[LAK on r2SCAN geometries] a-InZnO (In:Zn = 1:3), Zn atom (bonded to 4 O; 3.95 Å from the defect) at an O vacancy (charge +2; the missing O was bonded to 2 In and 2 Zn; nearest metals In at 2.2 Å, Zn at 2.5 Å, Zn at 2.5 Å, In at 2.7 Å and In at 3.2 Å) (remark: such values missed their lab check; a learned potential made the glass; the sign means little, as η is near 1): ⁶⁷Zn quadrupole coupling constant (C_Q) = 8.8 MHz
[LAK on r2SCAN geometries] a-InGaZnO4 model prepared by cooling at 3 K/ps, Zn atom (bonded to 4 O; 2.91 Å from the defect) at an O vacancy holding one H (charge +1; as H on metal; the missing O was bonded to 1 Ga and 3 Zn; nearest metals Ga at 1.8 Å, Zn at 1.9 Å, Zn at 2.9 Å, Zn at 3.1 Å and Ga at 3.3 Å) (remark: such values missed their lab check; a learned potential made the glass; includes a lasting rearrangement of the glass; the sign means little, as η is near 1): ⁶⁷Zn quadrupole coupling constant (C_Q) = -23.8 MHz